[r²SCAN+rVV10] tetragonal CsKCd2As2 [P4mm, #99]: conduction-band effective mass = 0.13 m0